Computed values

rev-vdW-DF2 predicts that solid Al(C3H9As)Br3 (C3H9As has SMILES C[As](C)C) (molecular solid, space group: P21/m, formula units per primitive cell: 2, packing: hypothetical, from the Ga analog) (remark: this method missed its lab check on differences between like compounds; probably too high, as the crystal has no thermal expansion or disorder) has a sublimation entropy at 298 K and 1 bar of 204 J/(mol K).
rev-vdW-DF2 predicts that the sublimation Cu2(C11H23N2O)2(s) → Cu2(C11H23N2O)2(g) (C11H23N2O has SMILES CC(C)N=C([N-]C(C)C)OC(C)(C)C) (4-formula-unit primitive cell of the Pbca molecular solid) (remark: this method missed its lab check on differences between like compounds; probably too high, as the crystal has no thermal expansion or disorder) has a sublimation entropy at 298 K and 1 bar of 296 J/(mol K).
rev-vdW-DF2 gives solid Hf(C8H13O3)4 (C8H13O3 has SMILES CC([O-])=CC(=O)OC(C)(C)C) (molecular crystal, space group I41/a, 2 formula units per primitive cell, hypothetical packing copied from the Zr analogue) (remark: this method missed its lab check on differences between like compounds; probably too high, as the crystal has no thermal expansion or disorder; a very soft mode may overstate the entropy and pressure) a sublimation entropy at 298 K and 1 bar of 323 J/(mol K).
rev-vdW-DF2 gives solid In(C7H14NOS)3 (C7H14NOS has SMILES CC(C)N(C(=O)[S-])C(C)C) (molecular crystal in the P-1 structure, primitive cell of 2 formula units) (remark: this method missed its lab check on differences between like compounds; probably too high, as the crystal has no thermal expansion or disorder; a very soft mode may overstate the entropy and pressure) a sublimation entropy at 298 K and 1 bar of 317 J/(mol K).
rev-vdW-DF2 predicts that the sublimation Sn2(OiPr)2Cl2(s) → Sn2(OiPr)2Cl2(g) (molecular crystal in the P21/c structure, primitive cell of 2 formula units) (remark: this method missed its lab check on differences between like compounds; probably too high, as the crystal has no thermal expansion or disorder) has a sublimation entropy at 298 K and 1 bar of 254 J/(mol K).
rev-vdW-DF2 gives solid C12H27B (SMILES CC(C)(C)B(C(C)(C)C)C(C)(C)C) (molecular crystal, space group P63) (remark: this method missed its lab check on differences between like compounds; probably too high, as the crystal has no thermal expansion or disorder) a sublimation entropy at 298 K and 1 bar of 184 J/(mol K).
rev-vdW-DF2 gives the sublimation Zr2(acac)2(OiPr)6(s) → Zr2(acac)2(OiPr)6(g) (molecular crystal, space group P-1, 1 formula unit per primitive cell) (remark: this method missed its lab check on differences between like compounds; probably too high, as the crystal has no thermal expansion or disorder; the volume may be wrong, to judge by measurements) a sublimation entropy at 298 K and 1 bar of 339 J/(mol K).